Calculated properties

crystal & space group & theory & result & experimental value \\
\hline
Ra2MnPuO6 & #69 & r²SCAN+U shifted to the HSE06 gap & refractive index at 589 nm (along a) 2.26; refractive index at 589 nm (along b) 2.18; refractive index at 589 nm (along c) 2.32 & - \\
CsKZrS3 & #15 & r²SCAN+rVV10 shifted to the HSE06 gap & refractive index at 589 nm (nearly perpendicular to the bc plane) 2.09; refractive index at 589 nm (along b) 2.26; refractive index at 589 nm (at 5° from c) 2.30 & - \\
LiAgPb2Br6 & #146 & r²SCAN+rVV10 shifted to the HSE06 gap & refractive index at 589 nm (across c) 2.22; refractive index at 589 nm (along c) 2.17 & - \\
Tl6PbBr8 & #148 & r²SCAN shifted to the HSE06 gap+SOC & refractive index at 589 nm (across c) 2.42; refractive index at 589 nm (along c) 2.44 & - \\
CaSbO3 & R3 & r²SCAN shifted to the HSE06 gap & refractive index at 589 nm (across c) 2.17; refractive index at 589 nm (along c) 2.06 & - \\
GeS & P21/m & r²SCAN+rVV10 shifted to the HSE06 gap & refractive index at 589 nm (at 8° from c) 3.31; refractive index at 589 nm (nearly perpendicular to the bc plane) 3.92; refractive index at 589 nm (along b) 5.86 & GeS (Pnma): refractive index = 3.267 (at 589 nm) \\
UZr2F11 & #72 & r²SCAN+U shifted to the HSE06 gap & refractive index at 589 nm (along a) 1.75; refractive index at 589 nm (along b) 1.89; refractive index at 589 nm (along c) 1.73 & - \\
zircon-type YbAsO4 & - & r²SCAN shifted to the HSE06 gap & refractive index at 589 nm (across c) 1.71; refractive index at 589 nm (along c) 1.80 & - \\
Rb3Na2RhF9 & P-3m1 & r²SCAN shifted to the HSE06 gap & refractive index at 589 nm (across c) 1.57; refractive index at 589 nm (along c) 1.67 & - \\
C28H32Br2CuN8O2 & P-1 & r²SCAN+rVV10 shifted to the HSE06 gap & refractive index at 589 nm (at 19° from a) 1.68; refractive index at 589 nm (at 37° from b) 1.71; refractive index at 589 nm (at 21° from c) 1.76 & - \\
Li3Sr2USe6 & #12 & r²SCAN+rVV10 shifted to the HSE06 gap & refractive index at 589 nm (along b) 2.63; refractive index at 589 nm (along a) 2.63; refractive index at 589 nm (perpendicular to the ab plane) 2.67 & - \\
Co2O3 & #148 & r²SCAN+U shifted to the HSE06 gap & refractive index at 589 nm (across c) 2.73; refractive index at 589 nm (along c) 2.72 & - \\